AgB (I4/mmm, tetragonal) by DFT (r2SCAN) → theoretical band-gap energy 0.00 eV
Ti2MoB6 (P6/mmm, hexagonal) by MACE-MPA-0 (machine-learned potential) → lowest optical phonon frequency at Γ (imaginary shown as negative) 227.8 cm-1
ZrTaW8 (P-1, triclinic) by EAM (force field) → bulk modulus K 269 GPa
AgNiP (F-43m, cubic) by DFT-PBEsol (remark: without LO-TO splitting) → ω_max(Γ) 281 cm-1
Ir2Rh2Cu (Cm) by SG4 → atomic volume 13.4 Å^3/atom
TiIn (P4/mmm) by DFT (LDA) → basal-plane resistivity scaling figure of merit (ρ0λ) 10.35 10⁻¹⁶ Ω m², ρ × λ parallel to the c axis 15.57 10⁻¹⁶ Ω m²
TiSn3C4 (R3m, rhombohedral) by hybrid DFT (HSE06) → theoretical band-gap energy 1.66 eV
CdBi4Sb4Se (R3m, rhombohedral), constrained to the CdIn4Sb4Se lattice by DFT (r2SCAN) → DOS near EF (about ±0.2 eV) 0.508 states/eV per atom
ZrPtNi4 (F-43m, cubic), P = 5 GPa by HSE03 (remark: without LO-TO splitting) → ω_max(Γ) 389 cm-1
Hf2BSe (R3m, rhombohedral) by DFT-PBEsol → DOS near EF (about ±0.2 eV) 0.416 states/eV per atom, avg. Fermi velocity vF 4.315 10⁵ m/s, Hill-averaged shear modulus GH 104.2 GPa, VRH Young's modulus 252.8 GPa, C11 268.0 GPa, C12 78.47 GPa
HfAu2Zn (Fm-3m, cubic) by DFT (r2SCAN) → DOS near EF (about ±0.2 eV) 0.395 states/eV per atom, avg. Fermi velocity vF 7.622 10⁵ m/s, orientationally averaged unscreened plasma frequency 6.147 eV, orientation-averaged ρλ product 11.12 10⁻¹⁶ Ω m²
CrFeCoPb (F-43m, cubic) by PET-OMat-S (machine-learned potential) → Hill-averaged shear modulus GH 44.11 GPa, VRH Young's modulus 117.2 GPa, C11 137.4 GPa, C12 101.8 GPa, C44 79.66 GPa, ν (Hill average) 0.328
AlInGa2N3As (Cm, monoclinic) by hybrid DFT (HSE06) → average nearest-neighbor distance at the 4-coordinate N site 2.041 Å
KHF (C2/m, monoclinic) by DSH → theoretical band-gap energy 12.53 eV
Pt3Rh (Pm-3m), at 4 GPa by hybrid DFT (HSE06) → DOS near EF (about ±0.2 eV) 1.285 states/eV per atom, avg. Fermi velocity vF 3.960 10⁵ m/s
bismuth(III) phosphate (Cmcm, orthorhombic) by B1WC → theoretical direct gap Eg,dir 5.418 eV